Computed values

## amorphous InGaZnO₄ quenched at 3 K/ps, Zn atom (with a share of the trapped electrons; neighbours O at 1.98, 1.99 and 2.05 Å; nearest metal Ga at 2.51 Å; 1.45 Å from the defect) at an O vacancy (charge 0; the missing O was bonded to 2 Ga and 1 Zn; nearest metals Ga at 1.4 Å, Zn at 1.4 Å, Ga at 2.1 Å, Zn at 3.5 Å and Zn at 3.6 Å)
HSE06 ΔSCF on r2SCAN geometries results
remark: not checked against measurements; a learned potential made the glass
core-level Zn 2p binding-energy shift (relative to its element's mean in the defect-free film): -0.51 eV

## a-InGaZnO (In:Ga:Zn = 1:1:2), Zn atom (neighbours O at 2.02, 2.10, 2.15 and 2.27 Å; H at 1.69 Å; nearest metal In at 3.01 Å; 1.69 Å from the defect) at an O vacancy holding two H (charge 0; as two H on metals; the missing O was bonded to 1 In and 3 Zn; nearest metals Zn at 1.8 Å, In at 2.1 Å, Zn at 2.1 Å, Zn at 2.6 Å and Zn at 3.5 Å)
LAK ΔSCF on r2SCAN geometries results
remark: not checked against measurements; a learned potential made the glass
core-level Zn 2p binding-energy shift (relative to its element's mean in the defect-free film): 0.35 eV

## indium zinc oxide (amorphous, 1 In per 3 Zn), Zn atom (neighbours O at 1.97, 1.99, 2.00 and 2.05 Å; nearest metal Zn at 2.96 Å; 3.71 Å from the defect) at an O vacancy (charge +2; the missing O was bonded to 3 In and 1 Zn; nearest metals Zn at 1.7 Å, In at 2.6 Å, In at 2.7 Å, In at 2.8 Å and Zn at 3.2 Å)
r2SCAN ΔSCF results
remark: not checked against measurements; a learned potential made the glass; includes a lasting rearrangement of the glass; without the cell's charged background, about 0.2 eV higher per unit of positive charge
core-level Zn 2p binding-energy shift (relative to its element's mean in the defect-free film): 0.31 eV

## amorphous In-Zn oxide (In:Zn = 1:1), Zn atom (neighbours O at 1.95, 1.96, 2.00 and 2.12 Å; nearest metal Zn at 2.82 Å), defect-free, quenched sample 1
r2SCAN ΔSCF results
remark: not checked against measurements; a learned potential made the glass
core-level Zn 2p binding-energy shift (relative to its element's mean in the defect-free film): 0.24 eV